Ti4AlSb in C2/m, (110) surface, 13.6 Å film by DFT-r2SCAN → surface energy 2.07 J/m2
BaSrPtSi, (11-20)-cut slab, thickness t ≈ 11 Å (ordered-cell indices), K substitution at the outermost Ba sites by HISS+SOC → workfunction 2.63 eV